Al₅InAs₅P (space group Cm) was studied in MACE-MPA-0+D3(BJ) (machine-learned potential), where its formation enthalpy equals -0.40 eV per atom. Ca₄Sb₂Se (space group P-6m2) was studied in DFT-PBEsol, where its formation enthalpy equals -1.16 eV per atom. Si₄SnGe₃ (space group P2₁/m) was studied in DFT-PBEsol, where its formation enthalpy equals 0.06 eV per atom. Cs₂TiBrICl₄ (space group I4mm) was studied in PET-OMat-S (machine-learned potential), where its formation enthalpy equals -1.85 eV per atom. Within DFT-PBE, HfTiNb₄Mn₂P₄ (space group Pm) (remark: doubtful: it includes the strain energy of another functional's geometry) is found to have a formation enthalpy of -0.81 eV per atom. Within WC, scheelite-type BaWO4 (space group I41/a) (remark: doubtful: it includes the strain energy of another functional's geometry) is found to have a formation enthalpy of -2.67 eV per atom. In the lab, it shows a formation enthalpy of -1703 kJ/mol (298 K). ZnGeO₃ (space group Ibam) was studied in MACE-MPA-0 (machine-learned potential), where its formation enthalpy equals -1.70 eV per atom. K₂AgP (space group Cmcm) was studied in DFT-PBEsol, where its formation enthalpy equals -0.34 eV per atom.